formula, symmetry, method, remark, net moment [μB/atom], observed
Li2MgZrO4, I-4m2, r²SCAN, -, 0.00, -
FeNi3, Cmmm, r²SCAN, -, 1.28, "FeNi3 (Cu3Au type, Pm-3m): saturation moment per atom 1.2 μB (0 K, ordered state)"
SnNbO3F, Pna21, r²SCAN, -, 0.00, -
PmCd2F7, P-1, r2SCAN+rVV10, 4f moments left out, 0.00, -